Simulation summary

With r2SCAN, we obtain for monoclinic Lu2Mg3O6 (space group #15) a formation enthalpy of -3.24 eV/atom. Calculations on orthorhombic LuNi (space group #63) with r2SCAN yield an atomic volume of 18.4 Å^3/atom.